Within PW91, a substitutional bismuth impurity at the lead site in PbSiC2 (R3m, rhombohedral) (at a (0001) biaxial strain of -1% (ordered structure's axes), site fraction 1/7) (remark: doubtful: it includes the strain energy of another functional's geometry) is found to have a ΔE_sub of 0.67 eV.
A substitutional gallium impurity at the tungsten site in 2H-WS2 ((0001)-oriented, in-plane biaxial strain of +4.5%, 1 of 8 sites doped) was studied in PBE+D3(BJ), where its ΔE_sub equals 3.69 eV.
A substitutional oxygen impurity at the nitrogen site (next to 4 Ga) in Ga2AlN2As (P3m1, trigonal) (1 out of 8) was studied in GGA-PBEsol, where its ΔE_sub equals -1.25 eV.
Within GGA-PBE, a substitutional bismuth impurity at the zinc site in Li2ZnSnSe4 (I-4, tetragonal) (1 out of 4) is found to have a ΔE_sub of 2.04 eV.
Within r²SCAN, a substitutional arsenic impurity at the phosphorus site (next to 1 Ga and 3 In) in ordered In0.5Ga0.5P0.5Sb0.5 (P3m1, trigonal) (1 out of 8) (remark: doubtful: it includes the strain energy of another functional's geometry) is found to have a ΔE_sub of -0.03 eV.
Within GGA-PBEsol, a substitutional carbon impurity at the arsenic site (site 4 of 5) in Al2B3As5 (Cm, monoclinic) (1 out of 15) is found to have a ΔE_sub of 2.08 eV.
A substitutional chlorine impurity at the oxygen site (site 3 of 3) in ordered Ge0.25Sn0.75O2 (Immm, orthorhombic) (1 out of 16) was studied in r²SCAN, where its ΔE_sub equals 4.36 eV.
Within GGA-PBE, a substitutional germanium impurity at the gallium site in ordered In0.75Ga0.25N (Cm, monoclinic) (+1.2% biaxial strain in the (001) plane ({10-11} of the parent hexagonal lattice), 1 in 4 substituted) is found to have a ΔE_sub of 0.86 eV.
Br substituting for Se (site 2 of 2) in CdZn4S3Se2 (Cm) (1 in 6) was studied in LDA (remark: doubtful), where its ΔE_sub equals 1.16 eV.
Within GGA-PBEsol, a substitutional silicon impurity at the aluminum site in ordered In0.5Al0.5Bi (P-4m2, tetragonal) (1 out of 8) is found to have a ΔE_sub of 0.74 eV.
A substitutional zinc impurity at the thallium site in LiCa2Tl (Fm-3m, cubic) (1 out of 8) was studied in PET-MAD-S 1.6 (machine-learned potential), where its ΔE_sub equals 0.99 eV.
Sn substituting for In in CdInAlO4 (R3m) (under +1.5% of biaxial strain in the (0001) plane (on the ordered crystal's own axes), 1 in 4) was studied in SevenNet-0 (machine-learned potential), where its ΔE_sub equals 0.16 eV.